Calculated properties

crystal & case & theory & remark & shortest Co-Si distance from the solute [Å] & shortest Co-W distance from the solute [Å] & Bader charge of the Co solute [e] & Hirshfeld magnetic moment of the cobalt solute [μB] & cobalt solute atomic volume from Voronoi analysis [Å^3] \\
\hline
Co occupying W sites at the (211) twin boundary of C11b WSi2 & solute at its minimum-energy site, area per solute 0.85 nm² & DFT (r2SCAN) & - & 2.39 & 2.99 & -0.26 & 0.17 & 13.1 \\
Co-on-Si substitution at the tetragonal-WSi2(110)/3C-SiC(111) coincidence interface, Si-terminated on the SiC side & preferred site, area per solute 0.71 nm², surface cell ratio 4:9, relative rotation 0.2°, residual SiC strain -1.7% / -2.5% & DFT (r2SCAN) & an idealized interface, with no sites tried inside the SiC; may not be fully relaxed & 2.30 & 2.50 & -0.29 & 0.92 & 14.2 \\